Task: estimate the hybrid DFT (HSE06) result for Sr3NdTi4O12 in #6 (remark: 4f levels left out).
Answer: calculated band-gap energy 0.00 eV